Simulation summary

gas-phase reaction CH2Br2 → CH2Br + Br | ωB97M(2)//PBE0-D3(BJ) | bond dissociation enthalpy at 298 K: 273.3 kJ mol⁻¹
amorphous InGaZnO$_{4}$ with an amorphous SiO$_{2}$ overlayer (model #2), O atom (bonded to 2 Ga at 1.82 to 1.90 Å and 1 Zn at 1.97 Å; 7.0 Å into the amorphous InGaZnO4 from the interface) in a stack | HSE06 hybrid DFT (remark: one small model of the interface) | IAO partial charge on O in the ground state: -0.94 e
clean anatase TiO$_{2}$ (101) slab, ligand transfer O* + Hhfac → O-H* + hfac*, which hands hfac to a top Ti atom (originally bonded to 5 O), 1.55 nm² supercell | r²SCAN+rVV10 | bond length of the newly formed O–Ti bond in the product state: 2.07 Å | bond length of the newly formed H–O bond in the product state: 1.00 Å
ZnO, gallium at the zinc position next to a zinc vacancy, charge +1, spin 1, about Cs symmetry, nucleus: Zn with 4 O at 1.93 to 2.01 Å, 2.01 Å from the atom with the most spin, mean of 2 alike | r²SCAN on HSE06 geometries (remark: the isotropic part lacks core polarization) | a$_{iso}$(⁶⁷Zn): -9.90 MHz | Zn-67 anisotropic HFCC A$_{dip}$ (A∥ = A$_{iso}$ + 2A_dip): 1.30 MHz
the reaction cyclo[CCHCHCHCHCH]* → cyclo[CCCHCHCHCH]* + H* on Si-terminated C54-TiSi2(111) | harmonic transition-state theory on optB88-vdW//rev-vdW-DF2 (remark: the same calculation in rev-vdW-DF2 missed its lab check on barriers) | log10 of the forward rate constant in s⁻¹ at 200 °C: 0.7 | log10 of the forward rate constant in s⁻¹ at 300 °C: 2.8 | log10 of the forward rate constant in s⁻¹ at 400 °C: 4.3 | log10 of the reverse rate constant in s⁻¹ at 300 °C, per site at unit coverages: 1.3
gas-phase reaction WO2(NH2)2 → WO2(NH2) + NH2 | a collision-limit estimate on PBE0-D3(BJ) (remark: not checked against measurements) | maximum possible log10 k∞ at 200 °C, k∞ in s⁻¹: -26.5 | maximum possible log10 k∞ at 300 °C, k∞ in s⁻¹: -18.7 | maximum possible log10 k∞ at 400 °C, k∞ in s⁻¹: -13.2
breaking of the Si-N bond by NH$_{2}$O⁻(aq) in SiN_x modeled as the cluster Si(OH)$_{3}$-NHSiH$_{3}$, with 3 extra explicit water molecules and 1 M etchant, via an associative route | ωB97M-V/SMD//B3LYP-D4 (remark: this method missed its lab check; ωB97M-V's Si-N barriers are far below those from measured etch rates) | effective activation Gibbs energy at 25 °C (maximum rise above the lowest preceding minimum, reactants included): 54.3 kJ mol⁻¹ | log10(k$_{Eyring}$/s⁻¹) per bond at 25 °C with 1 mol/L etchant: 3.3 | Eyring log(k$_{2}$/M⁻¹ s⁻¹) per bond at 25 °C and infinite dilution: 6.4
alpha-quartz SiO$_{2}$, arsenic at the silicon position next to an oxygen self-interstitial, most stable geometry for each charge state | r2SCAN meta-GGA (remark: the supercell may bias an open shell's anisotropy; not checked against measurements) | strain derivative of the formation energy in charge state 0 under tensile biaxial strain in the (001) plane: -54 meV/% | dE_f/dε for uniaxial stress ∥ [100] (ε > 0 in tension, q = 0, min. over orientations): -26 meV/% | dE_f/dε for uniaxial stress ∥ [100] (ε > 0 in tension, q = 0, max. over orientations): -17 meV/%
F⁻-mediated splitting of Si(OSiH$_{3}$)$_{2}$F-OSiH$_{3}$ (SiO$_{2}$ model cluster) at its Si–O bond under aqueous conditions, with 3 extra explicit water molecules and 1 M etchant, via an associative route | ωB97M-V/SMD//B3LYP-D4 (remark: this method missed its lab check) | effective activation Gibbs energy at 25 °C (maximum rise above the lowest preceding minimum, reactants included): 76.6 kJ mol⁻¹ | log10(k$_{Eyring}$/s⁻¹) per bond at 25 °C with 1 mol/L etchant: -0.6 | Eyring log(k$_{2}$/M⁻¹ s⁻¹) per bond at 25 °C and infinite dilution: -0.6
gaseous InCl2(NSi2H6), name: dichloro(disilylamido)indium | ωB97X-D3(BJ) | shortest centre–ligand In–Cl bond distance: 2.288 Å | longest In(center)–Cl(ligand) distance: 2.298 Å | In–N separation: 1.997 Å | Cl-In-Cl bond angle: 119 degrees | narrowest Cl–In–N angle: 116 degrees | widest Cl–In–N angle: 125 degrees
SF$_{6}$ on the Si(100)-(2×1):Cl surface, one Cl on every dimer atom, 0.85 intact molecules per nm² | r²SCAN+rVV10 | total Bader charge summed over the adsorbate atoms, net of nuclear charge: -0.01 e | adsorption-induced change in vacuum level, ΔE$_{vac}$: -0.01 eV
Mo(NH$_{2}$)Br$_{2}$*-to-Mo(HBr)(NH)Br* conversion on Mo/N-terminated beta-Mo$_{2}$N(001) | rev-vdW-DF2 (remark: this method missed its lab check; only an estimate, as no saddle converged) | E$_{TS}$ − E$_{IS}$, with the adsorbed reactant as initial state: 2.12 eV
amorphous InGaZnO4, Zn atom (bonded to 4 O; 3.48 Å from the defect) at interstitial H (charge -1; as H on metal; nearest metals Ga at 1.8 Å, In at 2.0 Å, Ga at 2.9 Å, In at 2.9 Å and In at 3.0 Å) | r2SCAN meta-GGA (remark: such values missed their lab check; a learned potential made the glass; usually not the lowest form at this charge) | ⁶⁷Zn quadrupolar coupling constant C_Q: -25.6 MHz | asymmetry parameter of the nuclear quadrupole interaction: 0.73
cleavage of iodine from surface-bound SiI$_{2}$CH$_{3}$, with SiICH$_{3}$ and I both staying adsorbed, on TaSi$_{2}$(10-12) terminated by silicon | r²SCAN+rVV10//rev-vdW-DF2 (remark: not checked against measurements; the surface itself rearranges) | reaction energy for separately adsorbed reactants and products: -0.47 eV
structurally rearranged OH-functionalized amorphous Al$_{2}$O$_{3}$ that has adsorbed 3.6 HF molecules per square nanometer, removal of one surface atom as H2O(g), 1.11 nm² supercell | HSE06//r²SCAN+rVV10 (remark: not checked against measurements; a rebuilt layer, which a real surface needn't reach; an upper bound; one patch of a glass that a learned potential made) | ΔE$_{rem}$ (minimum over sites found, any ligands supplied by the surface): 0.60 eV
amorphous indium gallium zinc oxide with an atomic ratio of In:Ga:Zn = 3:2:1, O atom (bonded to 2 In and 2 Ga; 3.69 Å from the defect) at an O vacancy holding one H (charge +1; as H on metal; the missing O was bonded to 3 In and 1 Ga; nearest metals In at 1.9 Å, In at 2.2 Å, In at 2.6 Å, Ga at 2.7 Å and In at 3.8 Å) | HSE06 on r²SCAN geometries (remark: such values missed their lab check; a learned potential made the glass) | ¹⁷O QCC (C_Q): 2.43 MHz